PtMgSi [Pnma], (100) face, terminated by a half-occupied layer of Mg over a half-occupied layer of Mg and Pt | DFT-r2SCAN | displacement of surface magnesium atoms away from the middle of the slab -0.33 Å